First-principles data

P41212 SiO2(101) on monolayer SnS2, which rearranged; r²SCAN+rVV10 (remark: this method missed its lab check); static permittivity of the film along the normal 4.06
AlN(11-20) (P63mc) deposited on MoO2(100) (P42/mnm); r²SCAN+rVV10 (remark: this method missed its lab check); static permittivity of the film along the normal 7.86
I41/amd ZrSiO4(100) on Fm-3m TaC(100); r²SCAN+rVV10 (remark: this method missed its lab check); static permittivity of the film along the normal 12.4
LaOCl(001) (P4/nmm) deposited on WSi2(101) (I4/mmm); r²SCAN+rVV10 (remark: this method missed its lab check); static permittivity of the film along the normal 10.5
P3121 GeO2(10-10) on monolayer MoS2; r²SCAN+rVV10 (remark: this method missed its lab check); static permittivity of the film along the normal 6.47
LiTaO3(11-20) (R3c) deposited on Rh(110) (Fm-3m); r²SCAN+rVV10 (remark: it rests on a soft mode; this method missed its lab check); static permittivity of the film along the normal 51.3
AlN(10-10) (P63mc) deposited on IrO2(110) (P42/mnm); r²SCAN+rVV10 (remark: this method missed its lab check); static permittivity of the film along the normal 7.89
La2Hf2O7(110) (Fd-3m) deposited on Al(110) (Fm-3m); r²SCAN+rVV10 (remark: this method missed its lab check); static permittivity of the film along the normal 25.0
SiO2(100) (P41212) deposited on Ru(10-11) (P63/mmc); r²SCAN+rVV10 (remark: this method missed its lab check); static permittivity of the film along the normal 4.11
P-3m1 La2O3(0001) on Fm-3m TiN(100); r²SCAN+rVV10 (remark: this method missed its lab check); static permittivity of the film along the normal 25.5
MgF2(100) (P42/mnm) deposited on Cu(110) (Fm-3m); r²SCAN+rVV10 (remark: this method missed its lab check); static permittivity of the film along the normal 5.38
HfO2(100) (Pca21) deposited on W(100) (Im-3m); r²SCAN+rVV10 (remark: this method missed its lab check); static permittivity of the film along the normal 18.5